formula & case & method & remark & result \\
\hline
aqueous speciation reaction [Ge(OH)4] + C2H5NO2 = [Ge(C2H4NO2)(OH)3] + H2O & ligand, in any protonation state: acetohydroxamate & ωB97M-V/SMD//B3LYP-D4 with 12 explicit outer waters & not checked against measurements, and ωB97M-V/SMD's mean absolute error on binding constants is 1.8 log units & decadic logarithm of Keq at 25 °C 1.5; standard-state reaction Gibbs free energy (25 °C) -8.7 kJ mol⁻¹ \\
aqueous equilibrium [GeF3(OH)2]⁻ + HF ⇌ [GeF4(OH)(H2O)]⁻ & - & ωB97M-V/SMD//B3LYP-D4 with 12 explicit outer waters plus a DLPNO-CCSD(T) correction found without them & not checked against measurements, and ωB97M-V/SMD's mean absolute error on binding constants is 1.8 log units & decadic logarithm of Keq at 25 °C 2.9 \\